Computed values

| formula | symmetry | case | method | remark | result |
|---|---|---|---|---|---|
| AlB2-type CaSi2 | P6/mmm | - | MACE-MPA-0 (machine-learned potential) | - | softest optical mode frequency at q = 0 (negative if unstable) -60.72 1/cm |
| Sc₃Ru₂Cu | P4/mmm | same cell size and shape as Ti₃Ru₂Cu | DFT-PBEsol | - | e-ph resistivity at 300 K (I ∥ ab) 8.218 μΩ·cm; phonon contribution to the c-axis resistivity at 300 K 6.694 μΩ·cm; electron-phonon coupling strength λ 0.215; electron mean free path at 300 K 14.50 nm |
| Sr₂STe | P4/nmm | - | DFT-PBEsol | - | volume per atom 35.2 Å3/atom |
| Fe₃Al | Fm3̄m | - | DFT-r2SCAN | without LO-TO splitting | maximum zone-center phonon frequency (no LO-TO splitting) 354 1/cm |
| Mo₂S₂SeTe | P3m1 | - | r²SCAN+rVV10 | - | theoretical VBM–CBM gap 0.00 eV |
| LaTi2MgC | P4/mmm | - | DFT-HSE06 | doubtful: the cells may be in different spin or electronic states, so their differences needn't come from the stated change | electronic DOS in a window of about ±0.2 eV centered on the Fermi energy 0.746 states/eV per atom |
| KSeAsS | Cc | - | DFT-PBEsol | - | volume per atom 31.0 Å3/atom |
| Zr₃Ti₃Ga₂P | P6̄2m | - | PET-OMat-S (machine-learned potential) | without LO-TO splitting | maximum zone-center phonon frequency (no LO-TO splitting) 390 1/cm |